With DFT-LDA, we obtain for ScNi6C2TeS (Pm) (remark: doubtful: the cell and its end members may not have kept one structure) a ΔE_mix vs. Pm ScNi6C2Te2 and Pm ScNi6C2S2 of -3.226 meV per atom.